Computed values

Formula, Symmetry, lab value, Theory, Effective mass of electrons [m_e]
CuI, P4/nmm, CuI (cubic (Td)): electron mass 0.3 m_e (single crystal), r2SCAN+D4, 0.25